Calculations on a Hf atom (bonded to 4 O, and to 2 O of the surface) of intact adsorbed Hf(OMe)4 on hydroxylated m-HfO2(-111) with terminal and bridging OH coverages of 2.3 and 2.3 nm⁻² (adsorbate coverage of 0.76 per nm²) with HSE06 ΔSCF on r2SCAN+rVV10 geometries (remark: not checked against measurements; a bond of the surface opens; less sure for a transition metal in a compound) yield a core-level Hf 4f7/2 binding-energy shift (relative to Hf bonded to 4 O in gaseous Hf(OMe)4) of -0.10 eV.
Calculations on the clean RuO2(110) surface with an adsorbed Ir_5 cluster (lowest-energy isomer identified, without surface reaction) with r2SCAN+rVV10 (remark: this method missed its lab check; the slab's magnetism may be an artefact) yield an energy per atom relative to the bulk metal of 1.79 eV and a binding energy per atom against free atoms (positive if bound) of 5.78 eV.
With ωB97X-D3(BJ), we obtain for gaseous BF3⁻ (doublet, anion of: boron trifluoride) (remark: the ion is at best metastable) a harmonic wavenumber (mode 1 of 6 in ascending order) of 408 cm-1, a harmonic wavenumber (mode 2 of 6 in ascending order) of 412 cm-1, a harmonic wavenumber (mode 3 of 6 in ascending order) of 566 cm-1, a harmonic wavenumber (mode 4 of 6 in ascending order) of 727 cm-1, a harmonic wavenumber (mode 5 of 6 in ascending order) of 1091 cm-1 and a harmonic wavenumber (mode 6 of 6 in ascending order) of 1092 cm-1.
With ωB97X-D3(BJ), we obtain for gaseous WO2⁻ (doublet, anion of: tungsten dioxide) a zero-point energy of 0.136 eV.
With RPBE on rescaled PBEsol geometries, we obtain for a free-standing 0.79 nm thick (0001) film of Co (space group P63/mmc) (4 atomic layers) (remark: this method missed its lab check on elements' work functions) a work function of 4.72 eV.
Calculations on a defect pair of Zn-site Al and a vacancy on the O sublattice in InGaZnO4 (space group No. 10) (ordered cation arrangement, at the O site with 3 In and 1 Zn nearest neighbours, mean distance 2.12 Å, net magnetization 1 μB in charge state +2 and 0 μB in charge state +1, metastable structure in charge state +1) with r2SCAN + one-dimensional multiphonon theory with HSE06 coupling (remark: one charge is never the lowest (negative U); the pair isn't bound at some charges; such values missed their lab check badly, and real capture can be far faster) yield a direct multiphonon capture cross-section at 300 K (hole capture at charge +1) of 3.3e-21 cm².
With one-shot HSE06 on r2SCAN+rVV10 orbitals and geometries, we obtain for a polar o-phase (Pca21) Hf0.5Zr0.5O2 (011) film with 8 layers of metal ions and vacuum on both sides (polar axis c, Hf and Zr in alternate planes, at -1.5% biaxial strain, with 1 × (OH⁻ added on the positive face and H⁺ added on the negative face) per 36 Å² cell) (remark: this method missed its lab check; sensitive to the arrangement of H; the k-mesh can miss a band edge) an ionisation energy (from the bulk band edge, polarization's positive face) of 7.99 eV and an ionisation energy (from the bulk band edge, polarization's negative face) of 7.07 eV.
With harmonic transition-state theory on rev-vdW-DF2, we obtain for breakdown of Rh(CH2CHCH2)2 already adsorbed on rhodium (111) into Rh(CH2CHCH2)* and CH2CHCH2* (remark: this method missed its lab check on barriers) a log10 of the forward rate constant in s⁻¹ (200 °C) of 9.2, a log10 of the forward rate constant in s⁻¹ (300 °C) of 9.9, a log10 of the forward rate constant in s⁻¹ (400 °C) of 10.4 and a log10 of the backward rate constant in s⁻¹ (300 °C, per site at unit coverages) of 7.7.
With PBE0-D3(BJ)//ωB97X-D3(BJ), we obtain for the gas-phase oxidative addition Rh(C2H4)2(acac) + H2 → RhH2(C2H4)2(acac) (acac: acetylacetonate) (remark: the same calculation in ωB97M-V missed its lab check on transition metals' reaction enthalpies) a reaction enthalpy at 298 K of 32.6 kJ/mol.
Calculations on Mo(CO)6 adsorbed on α-cristobalite SiO2(101) slab terminated with chlorine at 4.9 atoms/nm² (in-plane cell area 1.63 nm²) with transition-state theory on optB88-vdW//r2SCAN+rVV10 (remark: not checked against measurements) yield a log10 of the rate constant of molecular desorption in s⁻¹ (150 °C) of 11.0, a log10 of the rate constant of molecular desorption in s⁻¹ (250 °C) of 12.1 and a log10 of the rate constant of molecular desorption in s⁻¹ (350 °C) of 12.9.
Calculations on an adlayer of CHC on Al-terminated Al3Ta(110) (1.4 nm² cell) with rev-vdW-DF2 (remark: not checked against measurements; the surface itself rearranges) yield a mean formation energy per adsorbate (2.9 per nm², against CH4(g) and H2(g)) of 3.12 eV, a mean formation energy per adsorbate (4.3 per nm², against CH4(g) and H2(g)) of 3.09 eV and a mean formation energy per adsorbate (7.2 per nm², against CH4(g) and H2(g)) of 3.23 eV.
With PBEsol ΔSCF on r2SCAN+rVV10 geometries, we obtain for a C atom (bonded to 3 H and C; one of 4 alike) of intact adsorbed Hf(OEt)4 on NH2/NH-terminated β-Si3N4(0001) with 6.0 NH2 nm⁻² and 6.0 NH nm⁻² (adsorbate coverage of 0.67 per nm²) (remark: its lab check passed, but had no case like this) a core-level C 1s binding energy (from the vacuum level of the adsorbate-free surface, calibrated to one measured line) of 289.19 eV.